Simulation summary

Task: estimate the rev-vdW-DF2 result for SiI adsorbed on Si/Ti-terminated C54-TiSi2(131) (axes a < b < c) (remark: this method missed its lab check; some starts fell apart, so it may be short-lived).
Answer: formation energy (gas-phase references: SiH4, HI, H2) -2.40 eV

Q: What does HSE06 (relaxed in HSE06) give for O-site vacancy in amorphous quaternary In–Mg–Zn–O, In:Mg:Zn = 3:1:2 (averaged over sites, EF = CBM, ½O2 reference) (remark: a learned potential made the glass; not checked against measurements)?
A: The E^f (q = +2) is 2.50 eV.

Q: What does optB88-vdW//rev-vdW-DF2 give for CH3CHI adsorbed on Ru(0001) precovered with 2.9 tmm per nm² (1.02 nm² cell, tmm: trimethylenemethane) (remark: the same calculation in rev-vdW-DF2 missed its lab check on clean surfaces)?
A: The formation energy (gas-phase references: CH4, HI, H2) is 1.73 eV and the change in adsorption energy relative to the clean surface (positive = weaker binding) is -0.27 eV.

Q: What does optB88-vdW//rev-vdW-DF2 give for I-precovered (6.8 nm⁻²), Al-terminated θ-CuAl2(001) with adsorbed Al(CH3)2 (1.46 nm² surface supercell) (remark: the same calculation in rev-vdW-DF2 missed its lab check on clean surfaces)?
A: The ΔEf (vs. Al(s), CH4(g), H2(g)) is 0.22 eV.

Task: estimate the rev-vdW-DF2 result for CH2 adsorbed on Ir(100) (remark: this method missed its lab check).
Answer: formation energy referenced to gas-phase CH4 and H2 0.33 eV

Task: estimate the r²SCAN result for interstitial H near the interface of Si3N4 on the polar faces of GaN (3.7 Å into the GaN from interface 1, the Ga face, (0001), of GaN against Si3N4, bonded to 1 N at charge +1, bonded to 2 Ga at charge -1, Fermi level at the VBM of GaN, against H2 molecules) (remark: one site in one model; the H stays a proton, with its electrons on the stack's own atoms; not checked against measurements).
Answer: defect formation energy E_f for q = 0 2.42 eV

Q: What does r2SCAN+rVV10//rev-vdW-DF2 give for Zr(CH3CH(CH2)CH3)Cp2Cl adsorbed on Al-terminated D023-ZrAl3(110) (remark: the same calculation in rev-vdW-DF2 missed its lab check)?
A: The formation energy (reference phases: Zr(s), CH4(g), HCl(g), H2(g)) is 11.01 eV.

Task: estimate the HISS result for interstitially incorporated C close to where the Al2O3 film meets the 4H-SiC(0001) substrate (3.1 Å into the amorphous Al2O3 from interface 1, the Si face, (0001), of 4H-SiC against Al2O3, bonded to 1 Al + 2 O at charge +2, bonded to 4 Al at charge -4, Fermi level at the VBM of 4H-SiC, against graphite) (remark: one site in one model; not checked against measurements).
Answer: defect formation energy E_f for q = 0 4.04 eV and defect formation energy E_f for q = -1 6.17 eV

Task: estimate the r²SCAN result for chlorine substituting for oxygen in amorphous indium zinc oxide with In:Zn = 1:5 (former O site (4 × Zn, originally 1.94, 1.94, 2.03, 2.14 Å), EF at CB edge, vs. 1/2 Cl2 and 1/2 O2) (remark: a learned potential made the glass; not checked against measurements; one site in one model; includes a lasting rearrangement of the glass).
Answer: E^f (q = +1) 0.35 eV

Q: What does r2SCAN+rVV10//rev-vdW-DF2 give for adsorbed CH3CNCH on Co/Si-terminated CoSi2(110) (remark: the same calculation in rev-vdW-DF2 missed its lab check)?
A: The formation energy (gas-phase references: CH4, NH3, H2) is 3.45 eV.

Task: estimate the optB88-vdW//rev-vdW-DF2 result for RhO(MeCp) adsorbed on Rh(100) (remark: the same calculation in rev-vdW-DF2 missed its lab check; a bond is so stretched that an adsorbate may be little more than its pieces).
Answer: formation energy (reference phases: Rh(s), CH4(g), H2O(g), H2(g)) 5.03 eV

Q: What does r²SCAN give for interstitial O near the Al2O3/GaN(0001) interface (5.1 Å into the amorphous Al2O3 from interface 2, the N face, (000-1), of GaN against Al2O3, bonded to 2 Al + 1 O at charge 0, bonded to 3 Al at charge -2, Fermi level at the VBM of GaN, against O2 molecules) (remark: one site in one model; not checked against measurements)?
A: The defect formation energy E_f for q = 0 is 0.50 eV and the defect formation energy E_f for q = -2 is 1.60 eV.

Task: estimate the rev-vdW-DF2 result for adsorbed SiIN(CH3)2 on Si/Ti-terminated Ti5Si3(0001) (remark: this method missed its lab check; the program warned about an electronic state).
Answer: formation energy w.r.t. CH4(g), NH3(g), SiH4(g), HI(g) and H2(g) -1.97 eV

Q: What does HISS give for interstitial H near the interface of HfO2 on Ga-terminated GaAs(001) (0.1 Å into the GaAs from interface 2, the lower cation-terminated (001) face of GaAs against HfO2, bonded to 1 O at charge +1, bonded to 1 Ga + 1 Hf at charge -1, Fermi level at the VBM of GaAs, against H2 molecules) (remark: one site in one model; not checked against measurements)?
A: The defect formation energy E_f for q = +1 is -0.44 eV and the defect formation energy E_f for q = -1 is 2.02 eV.

Q: What does r²SCAN give for Hf-site Si near the a-HfO2/a-In3GaZn2O8 interface (0.2 Å into the amorphous In3GaZn2O8 from interface 1, at a site bonded to 6 O, Fermi level at the VBM of amorphous In3GaZn2O8, against Si and hcp Hf) (remark: one site in one model; not converged with the cell's size; not checked against measurements)?
A: The defect formation energy E_f for q = +2 is 2.81 eV.

Q: What does r²SCAN give for O vacancy in the vicinity of the a-Al2O3/a-HfO2 interface (a-Al2O3 side, 0.1 Å from interface 1, local coordination 1 Al + 2 Hf, Fermi level at the valence band maximum of a-HfO2, O2 molecule reference) (remark: one site in one model; not checked against measurements)?
A: The defect formation energy E_f for q = 0 is 6.97 eV and the defect formation energy E_f for q = -1 is 11.04 eV.

Q: What does r²SCAN give for Si-site In near the a-SiO2/a-InGaZnO4 interface (0.9 Å into the amorphous SiO2 from interface 2, at a site bonded to 4 O, Fermi level at the VBM of amorphous InGaZnO4, against tetragonal In and Si) (remark: one site in one model; includes a wider rearrangement of the stack; not converged with the cell's size; not checked against measurements)?
A: The defect formation energy E_f for q = +1 is 6.54 eV.

Q: What does HSE give for an O vacancy in amorphous In-Si oxide (In:Si = 5:1) (mean over sites, Fermi level at the conduction band minimum, against ½O2) (remark: a learned potential made the glass; not checked against measurements)?
A: The E^f (q = +2) is 2.68 eV.

Task: estimate the r2SCAN+rVV10//rev-vdW-DF2 result for W(CH3) on the Si-terminated (112) surface of tetragonal WSi2 bearing 4.8 CH species per nm² (1.24 nm² surface supercell) (remark: the same calculation in rev-vdW-DF2 missed its lab check on clean surfaces; the surface itself rearranges).
Answer: ΔEf (vs. W(s), CH4(g), H2(g)) 0.86 eV and change in adsorption energy relative to the clean surface (positive = weaker binding) -0.10 eV

Q: What does optB88-vdW//rev-vdW-DF2 give for Ni(CH2CHCH2)Cp adsorbed on Al/Ni-terminated NiAl(110) precovered with 2.1 CH3CH(CH2)CH3 per nm² (0.94 nm² cell) (remark: the same calculation in rev-vdW-DF2 missed its lab check on clean surfaces)?
A: The formation energy relative to gaseous Ni(CH2CHCH2)Cp is -0.89 eV and the change in adsorption energy relative to the clean surface (positive = weaker binding) is -0.19 eV.

Task: estimate the HISS result for Al-site Zn near the a-Al2O3/a-In3GaZn2O8 interface (0.3 Å into the amorphous In3GaZn2O8 from interface 1, at a site bonded to 5 O, Fermi level at the VBM of amorphous In3GaZn2O8, against hcp Zn and fcc Al) (remark: one site in one model; a hybrid's energy for a metal is a doubtful reference; not checked against measurements).
Answer: defect formation energy E_f for q = 0 5.87 eV and defect formation energy E_f for q = -1 7.43 eV

Q: What does r2SCAN+rVV10//rev-vdW-DF2 give for adsorbed CH3NH on Al/Ru-terminated RuAl(110) (remark: the same calculation in rev-vdW-DF2 missed its lab check; the slab's lower magnetic state isn't used)?
A: The formation energy (gas-phase references: CH4, NH3, H2) is 0.28 eV.

Task: estimate the rev-vdW-DF2 result for atomic Si adsorbed on Ru/Si-terminated CsCl-type RuSi(110) precovered with 14.4 Si per nm² (0.97 nm² surface supercell) (remark: this method missed its lab check on clean surfaces; the surface itself rearranges; an adsorbed state may be short-lived).
Answer: formation energy referenced to gas-phase SiH4 and H2 0.08 eV and change in adsorption energy relative to the clean surface (positive = weaker binding) 0.16 eV

Task: estimate the HSE06 (relaxed in HSE06) result for oxygen interstitial defect in amorphous In-Ga-Zn oxide of metal composition In:Ga:Zn = 3:1:2 (at a site where it rests at charge 0 as a peroxide ion, with O bonded to Ga at 1.86 Å, In at 2.27 Å, and O bonded to Zn at 2.02 Å, In at 2.32 Å, Fermi level at the conduction band minimum, against ½O2) (remark: a learned potential made the glass; not checked against measurements, and a related check on crystals missed; one site in one model).
Answer: E^f (q = -1) 0.56 eV and E^f (q = -2) -0.51 eV

Task: estimate the DD-PBE0 result for self-trapped holes (a peroxide at charge +2) in amorphous Ga-Zn oxide (Ga:Zn = 1:5) (localized within a few Å of a VBM O site, initially bonded to Ga (1.89 Å), Zn (2.02 Å), Zn (2.08 Å) and Zn (2.16 Å), EF = E_CBM, vs. the perfect film) (remark: a learned potential made the glass; not checked against measurements, and a related check on crystals missed; a single hole may be bound too weakly; one site in one model; includes a lasting rearrangement of the glass; a lower form of another sort isn't counted).
Answer: E^f (q = +1) 2.87 eV

Task: estimate the r²SCAN result for interstitial copper close to the interface of SiO2 with the (001) face of silicon (model 2) (2.7 Å into the Si from interface 1, bonded to 1 O + 6 Si at charge +1, bonded to 1 O + 1 Si at charge -1, Fermi level at the VBM of Si, against fcc Cu) (remark: one site in one model; not checked against measurements).
Answer: defect formation energy E_f for q = +1 1.04 eV and defect formation energy E_f for q = 0 1.95 eV

Task: estimate the optB88-vdW//rev-vdW-DF2 result for SiCl2N(CH3)2 on the Mo/Si-terminated (110) surface of tetragonal MoSi2 (remark: the same calculation in rev-vdW-DF2 missed its lab check; some starts fell apart, so it may be short-lived).
Answer: formation energy w.r.t. CH4(g), NH3(g), SiH4(g), HCl(g) and H2(g) -2.15 eV

Q: What does r²SCAN give for O_i point defect near the interface of a-ZrO2 on a-Al2O3 (2.7 Å into amorphous ZrO2 from interface 1, bonded to 1 Al + 1 O at charge +2 and to 3 Al at charge -2, EF at the VBM of amorphous ZrO2, vs O2 molecules) (remark: one site in one model; includes a wider rearrangement of the stack; the defect moves or rebonds away from this site; its depth differs with its charge; not checked against measurements)?
A: The defect formation energy E_f for q = +1 is 0.55 eV.

Q: What does HSE give for interstitial H near the Si3N4/Si(111) interface (0.3 Å into the Si from interface 1, bonded to 1 N at charge +1, bonded to 1 Si at charge -1, Fermi level at the VBM of Si, against H2 molecules) (remark: one site in one model; its depth differs with its charge; not checked against measurements)?
A: The defect formation energy E_f for q = +1 is -0.67 eV.

Q: What does optB88-vdW//rev-vdW-DF2 give for AlH(CH3)2Cl adsorbed on Al/Cu-terminated η2-CuAl(001) (axes b < c < a) (remark: the same calculation in rev-vdW-DF2 missed its lab check)?
A: The formation energy (reference phases: Al(s), CH4(g), HCl(g), H2(g)) is -2.09 eV.

Task: estimate the HSE result for Ga vacancy near the pseudomorphic Al0.25Ga0.75N/GaN(0001) interface (1.0 Å into GaN off interface 1, the Ga polar face (0001) of GaN abutting Al0.25Ga0.75N, 4 N bonds, Fermi level at the valence-band edge of GaN, Ga referenced to α-Ga) (remark: one site in one model; a hybrid's energy for a metal is a doubtful reference; not checked against measurements).
Answer: defect formation energy E_f for q = 0 7.83 eV, defect formation energy E_f for q = -1 9.21 eV, defect formation energy E_f for q = -2 11.03 eV and defect formation energy E_f for q = -3 13.24 eV

Q: What does HSE give for interstitial H near the SiO2/GaN(1-100) interface (2.9 Å into the amorphous SiO2 from interface 2, bonded to 1 O at charge +1, bonded to 2 Ga at charge -1, Fermi level at the VBM of GaN, against H2 molecules) (remark: one site in one model; its depth differs with its charge; not checked against measurements)?
A: The defect formation energy E_f for q = +1 is -2.66 eV and the defect formation energy E_f for q = -1 is 4.66 eV.